{"formula": "ordered InP0.2As0.8", "sg": "I-4m2", "case": "uniaxially strained by +1.5% along [110]", "xc": "HSE06", "calculated smallest direct gap [eV]": 0.466}
{"formula": "PtHfS2Se2", "sg": "P2/m", "xc": "MACE-MPA-0+D3(BJ) (machine-learned potential)", "remark": "without LO-TO splitting", "highest zone-center phonon [cm-1]": 305}
{"formula": "SnSiC2", "sg": "R3m", "xc": "PBE", "density of states within about 0.2 eV of the Fermi level [states/eV per atom]": 0.102}
{"formula": "ordered Hf0.75Zr0.25O2", "sg": "C2/m", "xc": "PET-OMAD-S+D3(BJ) (machine-learned potential)", "volume [Å³/atom]": 12.3}
{"formula": "ordered CuS0.5Se0.5", "sg": "P-6m2", "xc": "HSE06", "calculated band gap [eV]": 0.00}
{"formula": "ordered Hf0.5Zr0.5C", "sg": "P4/mmm", "xc": "LAK", "remark": "doubtful: it includes the strain energy of another functional's geometry", "energy relative to the R-3m order [meV/atom]": 2.666}
{"formula": "ScTlS2", "sg": "P63/mmc", "case": "(0001) plane strained biaxially by +2%", "xc": "RPBE", "calculated smallest direct gap [eV]": 1.663}
{"formula": "WMoSe4", "sg": "P-6m2", "case": "-2% biaxial strain in the (0001) plane", "xc": "rev-vdW-DF2", "volume [Å³/atom]": 19.9}
{"formula": "MoTiBa2O6", "sg": "P4/mmm", "case": "uniaxially strained by -1.2% along [110]", "xc": "PBEsol", "density of states within about 0.2 eV of the Fermi level [states/eV per atom]": 0.251, "energy relative to the unstrained cell [meV/atom]": 1.739, "uniaxial stress, positive in tension [GPa]": -3.394}
{"formula": "W4Se5Te3", "sg": "Cm", "case": "+0.75% uniaxial strain along [001]", "xc": "MACE-MPA-0+D3(BJ) (machine-learned potential)", "energy relative to the unstrained cell [meV/atom]": 0.561, "uniaxial stress, positive in tension [GPa]": 1.079}
{"formula": "ordered Hg0.5Cd0.5S", "sg": "P3m1", "xc": "LDA", "elastic constant C44 [GPa]": 13.41}
{"formula": "CuPt-ordered In2AsSb", "sg": "R3m", "xc": "PBE", "density [g/cm³]": 5.359, "mean distance to the nearest neighbour [Å]": 2.730, "lattice constant a [Å]": 4.536, "lattice constant c [Å]": 22.24, "mean distance from the In site to its 4 nearest neighbours [Å]": 2.780}
{"formula": "ordered PbS0.25Se0.75", "sg": "Imm2", "xc": "mBJ", "calculated smallest direct gap [eV]": 1.659}
{"formula": "Cd2RhMn", "sg": "Fm-3m", "case": "at a pressure of 6 GPa", "xc": "TPSS", "magnetic moment [μB/atom]": 0.96}
{"formula": "ordered SrHf0.5Ti0.5O3", "sg": "Pmm2", "xc": "r2SCAN", "remark": "doubtful", "hole mass (harmonic mean over directions) [m_e]": 1.286}
{"formula": "TiN", "sg": "Fm-3m", "case": "same cell size and shape as HfN", "xc": "LDA", "mean distance to the nearest neighbour [Å]": 2.232, "mean distance from the Ti site to its 6 nearest neighbours [Å]": 2.232}